## Ba2Sb3 (barium antimonide) in P2_1/c
r2SCAN+rVV10 results
mean net atomic charge of Ba from Bader analysis: 1.29 e
mean net atomic charge of Sb from Bader analysis: -0.86 e